Computed values

the (110) Nb₂IrPd surface in P4/mmm, #123 (slab thickness = 7.9 Å) was studied in DFT-PBEsol, where its surface energy per unit area equals 2.61 J m-2.

Within DFT-PBEsol, the (110) Cs₂MnCl₆ surface in Fm3̄m, #225 (slab thickness = 7.2 Å) is found to have a surface energy per unit area of 0.11 J m-2.

Within DFT-r2SCAN, the (100) ordered InP₀.₅As₀.₅ surface in Pmn2₁, #31 (slab thickness = 4.2 Å) is found to have a surface energy per unit area of 0.53 J m-2.

the (101) CaCu₄Zn₂ surface in I4/mmm, #139 (slab thickness = 3.9 Å) was studied in PET-OMat-S (machine-learned potential), where its surface energy per unit area equals 1.22 J m-2.

Within DFT (LDA), the (100) Ni₂AuIn surface in I4̄m2, #119 (slab thickness = 3.8 Å) (remark: doubtful: it includes the strain energy of another functional's geometry) is found to have a surface energy per unit area of 1.88 J m-2.

Within DFT-PBEsol, the (100) ordered Hg₀.₅Zn₀.₅Se surface in Pna2₁, #33 (slab thickness = 7.2 Å) is found to have a surface energy per unit area of 0.24 J m-2.

The (100) surface of Mg3Pb4Se7 in C2/m (8.3 Å film) was studied in vdW-DF2 (remark: doubtful: it includes the strain energy of another functional's geometry), where its surface energy per unit area equals 0.35 J m-2.

Within DFT (LDA), the (100) surface of YNiCuSi2 in I-4m2 (5.9 Å film) (remark: doubtful: it includes the strain energy of another functional's geometry) is found to have a surface energy per unit area of 2.10 J m-2.

Within vdW-DF-cx, the (112̄0) SrTiSn₃ surface in P6₃/mmc, #194 (slab thickness = 6.9 Å) (remark: doubtful: it includes the strain energy of another functional's geometry) is found to have a surface energy per unit area of 1.14 J m-2.

the (112̄0) RuCoPbO₆ surface in P312, #149 (slab thickness = 5.0 Å) was studied in DFT-HSE06 (remark: doubtful: it includes the strain energy of another functional's geometry), where its surface energy per unit area equals 0.33 J m-2.

The (110) surface of SnS in P4/nmm (8.8 Å film) was studied in DFT-HSE06 (remark: doubtful: it includes the strain energy of another functional's geometry), where its surface energy per unit area equals 0.15 J m-2.

Within DFT-PBEsol, the (100) surface of Pd4Au4Bi in I4/mmm (8.7 Å film) is found to have a surface energy per unit area of 1.46 J m-2.